{"compound": "TaInSe2(0001) slab", "space_group": "P-6m2", "method": "r²SCAN+rVV10", "γ_surf [J/m²]": 0.38}
{"compound": "IrHf(101) slab", "space_group": "Cmcm", "method": "r2SCAN", "γ_surf [J/m²]": 2.08}